{"compound": "Hf4CoP", "space_group": "I422", "method": "r2SCAN", "formation energy from the elements [eV per atom]": -0.64}
{"compound": "V2WTaS8", "space_group": "Pmm2, #25", "system": "+2.4% biaxial strain in the (010) plane", "method": "rVV10", "remark": "without LO-TO splitting", "top zone-centre optical mode [1/cm]": 382}
{"compound": "NiAu2Sr2O2Se2", "space_group": "I4/mmm, #139", "method": "r2SCAN", "remark": "doubtful", "cell volume per atom [A^3/atom]": 17.9}
{"compound": "Ir2Sc3YMg4", "space_group": "Amm2, #38", "system": "-0.75% biaxial strain in the (010) plane", "method": "PET-OMAD-S (machine-learned potential)", "cell volume per atom [A^3/atom]": 20.9}
{"compound": "Mo2Sn2SSe7", "space_group": "P3m1, #156", "system": "on the lattice of Ti2Mo2SSe7", "method": "r²SCAN+rVV10", "DOS near EF (about ±0.4 eV) [states/eV per atom]": 0.307}
{"compound": "MgCaK2As2", "space_group": "P-4m2, #115", "method": "TPSSh", "calculated Eg [eV]": 1.93}
{"compound": "Hg4Se3Te", "space_group": "Cm, #8", "method": "PBEsol", "remark": "without LO-TO splitting", "top zone-centre optical mode [1/cm]": 168}
{"compound": "B3PAsSb", "space_group": "Imm2", "method": "MS0", "calculated Eg [eV]": 1.03}
{"compound": "AuRbSeS", "space_group": "Pmc2_1, #26", "method": "LDA", "cell volume per atom [A^3/atom]": 26.0}
{"compound": "Ca3Mn2O5", "space_group": "Immm", "method": "r2SCAN", "calculated Eg [eV]": 0.00}
{"compound": "Sr2PtAu", "space_group": "P4/mmm", "method": "WC", "cell volume per atom [A^3/atom]": 25.3}
{"compound": "ZrHfGe", "space_group": "P4/nmm, #129", "method": "HSE06", "formation energy from the elements [eV per atom]": -0.67}
{"compound": "ZnRbSbCl6", "space_group": "P312, #149", "method": "r2SCAN", "effective mass of electrons [m_0]": 1.32}
{"compound": "VSSe", "space_group": "P3m1, #156", "system": "on the lattice of HfSSe", "method": "PBEsol+DMFT", "calculated Eg [eV]": 0.00}
{"compound": "AlZnPdRh", "space_group": "P4mm, #99", "system": "+1.5% uniaxial strain along [110]", "method": "HSE06", "calculated Eg [eV]": 0.00}
{"compound": "ScCuSn", "space_group": "P63mc", "method": "r2SCAN", "cell volume per atom [A^3/atom]": 19.1}